Computed values

Cl-passivated Si(100)-2×1 (one Cl on every dimer atom) after Cl-to-F exchange at an areal density of 5.1 nm⁻², recoil ejection of F from the surface, 6.879 eV F recoil perpendicular to and away from the surface, site 0.42 Å below the outermost atom, 1 F–Si surface bond, cell area 1.18 nm², 0 K, one run by r2SCAN molecular dynamics -> normal component of the F kinetic energy after 6.75 fs 5.19 eV, normal component of the F kinetic energy after 14.92 fs 3.23 eV, normal component of the F kinetic energy after 25.41 fs 1.86 eV, normal component of the F kinetic energy after 36.51 fs 1.20 eV, normal component of the F kinetic energy after 52.93 fs 0.80 eV
initially bare TiN(100), then modified (added F: 22.4 per nm²), recoil ejection of F from the surface, kick along the outward normal to the F atom, which has 1 F-Ti bond to the surface and is outermost, 0.71 nm² cell at 0 K, one trajectory after a recoil of 5.929 eV by r2SCAN molecular dynamics -> normal component of the F kinetic energy after 7.34 fs 4.21 eV, normal component of the F kinetic energy after 16.66 fs 2.33 eV, normal component of the F kinetic energy after 29.38 fs 1.26 eV, normal component of the F kinetic energy after 42.86 fs 0.90 eV, normal component of the F kinetic energy after 59.7 fs 0.72 eV
fluorinated monoclinic HfO$_{2}$($\bar{1}$11) surface with 18.3 F atoms per nm², recoil ejection of F from the surface, one trajectory with 8.674 eV imparted along the outward normal to F lying 0.78 Å below the uppermost atom and held to the surface by 2 F-Hf bonds, 1.31 nm² surface cell at 0 K by r2SCAN molecular dynamics -> normal component of the F kinetic energy after 5.89 fs 7.37 eV, normal component of the F kinetic energy after 12.54 fs 5.33 eV, normal component of the F kinetic energy after 19.02 fs 3.93 eV, normal component of the F kinetic energy after 28.17 fs 2.72 eV, normal component of the F kinetic energy after 38.96 fs 2.03 eV, normal component of the F kinetic energy after 51.13 fs 1.65 eV
fluorinated α-Al2O3(0001), with 15.3 bridging F per nm², recoil ejection of F from the surface, 9.357 eV F recoil perpendicular to and away from the surface, outermost site, 2 F–Al surface bonds, cell area 1.37 nm², 0 K, one run by r2SCAN molecular dynamics -> normal component of the F kinetic energy after 63.84 fs 1.14 eV